DFT results

crystal & case & method & remark & result \\
\hline
solid Ta(C9H20N3)(NMe2)4 (C9H20N3 has SMILES CCN=C([N-]C(C)(C)C)N(C)C) & molecular crystal in the P21/c structure, primitive cell of 4 formula units & r²SCAN-D4//rev-vdW-DF2 & the same calculation in rev-vdW-DF2 missed its lab check on differences between like compounds; melting and decomposition are ignored; this method overstates metal-organics' vapor pressures, on average over tenfold & log₁₀[p$_{vap}$(25 °C)/Pa] -2.0; log₁₀[p$_{vap}$(125 °C)/Pa] 2.7; log₁₀[p$_{vap}$(175 °C)/Pa] 4.3; log₁₀[p$_{vap}$(225 °C)/Pa] 5.5; T$_{sub}$(P$_{vap}$ = 1 Torr) 382 K \\
solid Y2(C4H14NSi2)6 (C4H14NSi2 has SMILES C[SiH](C)[N-][SiH](C)C) & molecular crystal in the P-1 structure, primitive cell of 2 formula units & PBE0-D4//rev-vdW-DF2 & the same calculation in rev-vdW-DF2 missed its lab check on differences between like compounds; melting and decomposition are ignored; this method overstates metal-organics' vapor pressures, on average over tenfold & log₁₀[p$_{vap}$(25 °C)/Pa] -4.3; log₁₀[p$_{vap}$(100 °C)/Pa] 1.1; log₁₀[p$_{vap}$(150 °C)/Pa] 3.6; log₁₀[p$_{vap}$(200 °C)/Pa] 5.6; T$_{sub}$(P$_{vap}$ = 1 Torr) 392 K \\
solid phase of Al$_2$Br$_6$ & molecular crystal in the P21/c structure, primitive cell of 2 formula units & rev-vdW-DF2 & this method missed its lab check on differences between like compounds; melting and decomposition are ignored; a very soft mode may overstate the entropy and pressure; this functional's sublimation energies depend on the pseudopotentials & log₁₀[p$_{vap}$(25 °C)/Pa] -0.7; log₁₀[p$_{vap}$(50 °C)/Pa] 0.5; log₁₀[p$_{vap}$(100 °C)/Pa] 2.5; log₁₀[p$_{vap}$(150 °C)/Pa] 4.0; T$_{sub}$(P$_{vap}$ = 1 Torr) 363 K \\
solid CH3BCl5NSi (SMILES CN(B(Cl)Cl)[Si](Cl)(Cl)Cl) & molecular crystal in the P21/m structure, primitive cell of 2 formula units & PBE0-D4//rev-vdW-DF2 & the same calculation in rev-vdW-DF2 missed its lab check on differences between like compounds; melting and decomposition are ignored & log₁₀[p$_{vap}$(0 °C)/Pa] 1.1; log₁₀[p$_{vap}$(25 °C)/Pa] 2.3; log₁₀[p$_{vap}$(50 °C)/Pa] 3.3; log₁₀[p$_{vap}$(100 °C)/Pa] 4.9; T$_{sub}$(P$_{vap}$ = 1 Torr) 295 K \\
crystalline Al(C$_7$H$_{13}$N)Cl$_2$H (C$_7$H$_{13}$N SMILES: C$_1$CN$_2$CCC$_1$CC$_2$) & molecular crystal, space group P21/c, hypothetical packing copied from the Ga analogue & r²SCAN+rVV10//rev-vdW-DF2 & the same calculation in rev-vdW-DF2 missed its lab check on differences between like compounds; melting and decomposition are ignored & log₁₀[p$_{vap}$(25 °C)/Pa] -3.5; log₁₀[p$_{vap}$(100 °C)/Pa] 0.2; log₁₀[p$_{vap}$(150 °C)/Pa] 1.9; log₁₀[p$_{vap}$(200 °C)/Pa] 3.3; T$_{sub}$(P$_{vap}$ = 1 Torr) 430 K \\
Ga(acac)3 in the solid state & molecular solid, space group: P21/c, formula units per primitive cell: 4, packing: hypothetical, from the Al analog & r²SCAN+rVV10//rev-vdW-DF2 & the same calculation in rev-vdW-DF2 missed its lab check on differences between like compounds; melting and decomposition are ignored; a very soft mode may overstate the entropy and pressure & log₁₀[p$_{vap}$(25 °C)/Pa] -4.7; log₁₀[p$_{vap}$(75 °C)/Pa] -1.1; log₁₀[p$_{vap}$(125 °C)/Pa] 1.6; log₁₀[p$_{vap}$(175 °C)/Pa] 3.7; T$_{sub}$(P$_{vap}$ = 1 Torr) 409 K \\
solid Zn2(S2CNEt2)2(Et)2 & molecular crystal in the P21/c structure, primitive cell of 2 formula units & r²SCAN+rVV10//rev-vdW-DF2 & the same calculation in rev-vdW-DF2 missed its lab check on differences between like compounds; melting and decomposition are ignored & log₁₀[p$_{vap}$(25 °C)/Pa] -5.0; log₁₀[p$_{vap}$(100 °C)/Pa] -0.5; log₁₀[p$_{vap}$(150 °C)/Pa] 1.6; log₁₀[p$_{vap}$(200 °C)/Pa] 3.2; T$_{sub}$(P$_{vap}$ = 1 Torr) 438 K \\
solid Ga2(tmeda)(Me)6 & molecular crystal, space group P21/c, 2 formula units per primitive cell & r²SCAN+rVV10//rev-vdW-DF2 & the same calculation in rev-vdW-DF2 missed its lab check on differences between like compounds; melting and decomposition are ignored; a very soft mode may overstate the entropy and pressure & log₁₀[p$_{vap}$(25 °C)/Pa] -2.7; log₁₀[p$_{vap}$(50 °C)/Pa] -1.1; log₁₀[p$_{vap}$(100 °C)/Pa] 1.5; log₁₀[p$_{vap}$(150 °C)/Pa] 3.4; T$_{sub}$(P$_{vap}$ = 1 Torr) 388 K \\
solid In(hfac)(Me)2 & molecular crystal, space group I41/a, 8 formula units per primitive cell, an ordered model of a disordered crystal & r²SCAN-D4//rev-vdW-DF2 & the same calculation in rev-vdW-DF2 missed its lab check on differences between like compounds; melting and decomposition are ignored; this method overstates metal-organics' vapor pressures, on average over tenfold; the volume may be wrong, to judge by measurements; a free molecule has an imaginary mode & log₁₀[p$_{vap}$(-50 °C)/Pa] -1.8; log₁₀[p$_{vap}$(0 °C)/Pa] 1.9; log₁₀[p$_{vap}$(25 °C)/Pa] 3.2; log₁₀[p$_{vap}$(50 °C)/Pa] 4.4; T$_{sub}$(P$_{vap}$ = 1 Torr) 278 K \\
solid Ga2(C2H7N2)2H4 (C2H7N2 has SMILES CN(C)[NH-]) & molecular crystal, space group Cc, 2 formula units per primitive cell & PBE0-D4//rev-vdW-DF2 & the same calculation in rev-vdW-DF2 missed its lab check on differences between like compounds; melting and decomposition are ignored; this method overstates metal-organics' vapor pressures, on average over tenfold & log₁₀[p$_{vap}$(25 °C)/Pa] -1.4; log₁₀[p$_{vap}$(75 °C)/Pa] 1.1; log₁₀[p$_{vap}$(125 °C)/Pa] 2.9; T$_{sub}$(P$_{vap}$ = 1 Torr) 374 K \\
solid C10H32Si6 (SMILES C[SiH]1[Si](C)(C)[Si](C)(C)[SiH](C)[Si](C)(C)[Si]1(C)C) & molecular crystal in the P21/c structure, primitive cell of 2 formula units & PBE0-D4//rev-vdW-DF2 & the same calculation in rev-vdW-DF2 missed its lab check on differences between like compounds; melting and decomposition are ignored & log₁₀[p$_{vap}$(25 °C)/Pa] 0.8; log₁₀[p$_{vap}$(50 °C)/Pa] 2.1; log₁₀[p$_{vap}$(100 °C)/Pa] 4.1; log₁₀[p$_{vap}$(150 °C)/Pa] 5.6; T$_{sub}$(P$_{vap}$ = 1 Torr) 324 K \\
solid phase of AsF$_5$ & molecular crystal in the P63/mmc structure, primitive cell of 2 formula units & r²SCAN+rVV10//rev-vdW-DF2 & the same calculation in rev-vdW-DF2 missed its lab check on differences between like compounds; melting and decomposition are ignored & log₁₀[p$_{vap}$(-175 °C)/Pa] -10.1; log₁₀[p$_{vap}$(-125 °C)/Pa] -2.3; log₁₀[p$_{vap}$(-75 °C)/Pa] 1.5; log₁₀[p$_{vap}$(25 °C)/Pa] 5.2; T$_{sub}$(P$_{vap}$ = 1 Torr) 210 K \\
solid Rh2(C11H19N2)4 (C11H19N2 has SMILES CC(C)(C)c1cc(C(C)(C)C)[n-]n1) & molecular crystal, space group C2/c, 2 formula units per primitive cell & rev-vdW-DF2 & this method missed its lab check on differences between like compounds; melting and decomposition are ignored; this method overstates metal-organics' vapor pressures, on average over tenfold; this functional's sublimation energies depend on the pseudopotentials & log₁₀[p$_{vap}$(25 °C)/Pa] -13.1; log₁₀[p$_{vap}$(250 °C)/Pa] 0.4; log₁₀[p$_{vap}$(300 °C)/Pa] 1.9; log₁₀[p$_{vap}$(350 °C)/Pa] 3.2; T$_{sub}$(P$_{vap}$ = 1 Torr) 580 K \\
solid Al2(C7H10F6NO2)2(Me)4 (C7H10F6NO2 has SMILES COCCNCC([O-])(C(F)(F)F)C(F)(F)F) & molecular solid, space group: P21/c, formula units per primitive cell: 2, packing: hypothetical, from the In analog & r²SCAN-D4//rev-vdW-DF2 & the same calculation in rev-vdW-DF2 missed its lab check on differences between like compounds; melting and decomposition are ignored; this method overstates metal-organics' vapor pressures, on average over tenfold & log₁₀[p$_{vap}$(0 °C)/Pa] 0.1; log₁₀[p$_{vap}$(25 °C)/Pa] 1.7; log₁₀[p$_{vap}$(50 °C)/Pa] 2.9; log₁₀[p$_{vap}$(100 °C)/Pa] 5.0; T$_{sub}$(P$_{vap}$ = 1 Torr) 307 K \\
solid phase of SbI$_3$ & molecular crystal in the R-3 structure, primitive cell of 2 formula units & rev-vdW-DF2 & this method missed its lab check on differences between like compounds; melting and decomposition are ignored; the crystal's bond lengths may be wrong, to judge by measurements; the molecule's bonding changes as it leaves the crystal; this functional's sublimation energies depend on the pseudopotentials & log₁₀[p$_{vap}$(25 °C)/Pa] -6.8; log₁₀[p$_{vap}$(200 °C)/Pa] 1.0; log₁₀[p$_{vap}$(250 °C)/Pa] 2.3; log₁₀[p$_{vap}$(300 °C)/Pa] 3.3; T$_{sub}$(P$_{vap}$ = 1 Torr) 516 K \\
solid Zn2(C8H18NO)2(Et)2 (C8H18NO has SMILES CC(CN(C)C)C(C)(C)[O-]) & molecular crystal in the P21/c structure, primitive cell of 2 formula units & r²SCAN-D4//rev-vdW-DF2 & the same calculation in rev-vdW-DF2 missed its lab check on differences between like compounds; melting and decomposition are ignored; this method overstates metal-organics' vapor pressures, on average over tenfold & log₁₀[p$_{vap}$(25 °C)/Pa] -2.6; log₁₀[p$_{vap}$(125 °C)/Pa] 2.6; log₁₀[p$_{vap}$(175 °C)/Pa] 4.3; log₁₀[p$_{vap}$(225 °C)/Pa] 5.6; T$_{sub}$(P$_{vap}$ = 1 Torr) 387 K \\
solid Sn(OCH2tBu)2 & molecules joined by long bonds, space group P1, 2 formula units per primitive cell & r²SCAN+rVV10//rev-vdW-DF2 & the same calculation in rev-vdW-DF2 missed its lab check on differences between like compounds; melting and decomposition are ignored; the molecule's bonding changes as it leaves the crystal & log₁₀[p$_{vap}$(25 °C)/Pa] -13.2; log₁₀[p$_{vap}$(225 °C)/Pa] -0.6; log₁₀[p$_{vap}$(275 °C)/Pa] 1.1; log₁₀[p$_{vap}$(325 °C)/Pa] 2.5; T$_{sub}$(P$_{vap}$ = 1 Torr) 585 K \\
solid Hf(C7H7)(C5H5) (C7H7 has SMILES C1=CC=C[CH-]C=C1) & molecular crystal, space group Pnma, 4 formula units per primitive cell, hypothetical packing copied from the Zr analogue & PBE0-D4//rev-vdW-DF2 & the same calculation in rev-vdW-DF2 missed its lab check on differences between like compounds; melting and decomposition are ignored; this method overstates metal-organics' vapor pressures, on average over tenfold; a very soft mode may overstate the entropy and pressure & log₁₀[p$_{vap}$(25 °C)/Pa] -0.2; log₁₀[p$_{vap}$(100 °C)/Pa] 2.8; log₁₀[p$_{vap}$(150 °C)/Pa] 4.2; log₁₀[p$_{vap}$(200 °C)/Pa] 5.3; T$_{sub}$(P$_{vap}$ = 1 Torr) 352 K \\
solid C22H49N3Si3 (SMILES C[Si](C)(C)N(C(=NC1CCCCC1)N([Si](C)(C)C)[Si](C)(C)C)C1CCCCC1) & molecular crystal in the P-1 structure, primitive cell of 2 formula units & r²SCAN+rVV10//rev-vdW-DF2 & the same calculation in rev-vdW-DF2 missed its lab check on differences between like compounds; melting and decomposition are ignored & log₁₀[p$_{vap}$(25 °C)/Pa] -6.6; log₁₀[p$_{vap}$(150 °C)/Pa] 0.5; log₁₀[p$_{vap}$(200 °C)/Pa] 2.3; log₁₀[p$_{vap}$(250 °C)/Pa] 3.7; T$_{sub}$(P$_{vap}$ = 1 Torr) 469 K \\
solid phase of TiBr$_4$ & molecular crystal, space group Pa-3, 8 formula units per primitive cell & r²SCAN-D4//rev-vdW-DF2 & the same calculation in rev-vdW-DF2 missed its lab check on differences between like compounds; melting and decomposition are ignored & log₁₀[p$_{vap}$(-50 °C)/Pa] 1.6; log₁₀[p$_{vap}$(0 °C)/Pa] 3.8; log₁₀[p$_{vap}$(25 °C)/Pa] 4.6; log₁₀[p$_{vap}$(50 °C)/Pa] 5.3; T$_{sub}$(P$_{vap}$ = 1 Torr) 233 K \\
solid In(iPr-amd)2Cl & molecular crystal in the C2/c structure, primitive cell of 2 formula units & rev-vdW-DF2 & this method missed its lab check on differences between like compounds; melting and decomposition are ignored; this method overstates metal-organics' vapor pressures, on average over tenfold; this functional's sublimation energies depend on the pseudopotentials & log₁₀[p$_{vap}$(25 °C)/Pa] -5.9; log₁₀[p$_{vap}$(125 °C)/Pa] 0.3; log₁₀[p$_{vap}$(175 °C)/Pa] 2.3; log₁₀[p$_{vap}$(225 °C)/Pa] 3.9; T$_{sub}$(P$_{vap}$ = 1 Torr) 443 K \\
solid SiF4 & molecular crystal, space group I-43m, 1 formula unit per primitive cell, hypothetical packing copied from the Ge analogue & rev-vdW-DF2 & this method missed its lab check on differences between like compounds; melting and decomposition are ignored; this functional's sublimation energies depend on the pseudopotentials & log₁₀[p$_{vap}$(-175 °C)/Pa] -2.5; log₁₀[p$_{vap}$(-125 °C)/Pa] 2.7; log₁₀[p$_{vap}$(-75 °C)/Pa] 5.2; log₁₀[p$_{vap}$(25 °C)/Pa] 7.6; T$_{sub}$(P$_{vap}$ = 1 Torr) 140 K \\
solid phase of Lu(C$_5$H$_5$)$_3$ & molecular crystal, space group P212121, 4 formula units per primitive cell, hypothetical packing copied from the Yb analogue & r²SCAN-D4//rev-vdW-DF2 & the same calculation in rev-vdW-DF2 missed its lab check on differences between like compounds; melting and decomposition are ignored; this method overstates metal-organics' vapor pressures, on average over tenfold & log₁₀[p$_{vap}$(25 °C)/Pa] -2.1; log₁₀[p$_{vap}$(125 °C)/Pa] 2.3; log₁₀[p$_{vap}$(175 °C)/Pa] 3.8; log₁₀[p$_{vap}$(225 °C)/Pa] 4.9; T$_{sub}$(P$_{vap}$ = 1 Torr) 392 K \\
solid phase of AsCl$_3$ & molecular crystal, P212121, Z = 4 (primitive cell) & rev-vdW-DF2 & this method missed its lab check on differences between like compounds; melting and decomposition are ignored; this functional's sublimation energies depend on the pseudopotentials & log₁₀[p$_{vap}$(-75 °C)/Pa] -1.4; log₁₀[p$_{vap}$(-25 °C)/Pa] 1.7; log₁₀[p$_{vap}$(25 °C)/Pa] 3.7; T$_{sub}$(P$_{vap}$ = 1 Torr) 258 K \\